PET-OMat-S (machine-learned potential) gives tetragonal Mn₅Ta₄Ti [P4/mmm] an arithmetic mean of the Voigt and Reuss shear moduli of 95.55 GPa, a Young's modulus (Voigt–Reuss–Hill average) of 249.5 GPa, a C11 of 402.7 GPa, a C12 of 121.9 GPa, a C13 of 119.0 GPa and a C33 of 401.5 GPa.

r²SCAN0 predicts that rhombohedral SnLa₂MgO₆ [R3̄] has a calculated minimum direct band gap of 7.332 eV.